Hf2Cl7 (space group C2) / r2SCAN+rVV10 / static permittivity: 9.2
Sc4Ge2C (space group I4/mmm) / r2SCAN / density: 4.21 g/cm³ / energy above competing phases: -10 meV/atom / cohesive energy: 5.39 eV/atom / states at Fermi level: 0.08 per eV per atom
Nb4TaTe4 (space group P-1) / r2SCAN / volume: 23.0 Å³ per atom
Ir2CsAs2 (space group I4/mmm) / PBEsol / resistivity at 300 K of a square wire 8 nm wide: 44.7 μΩ cm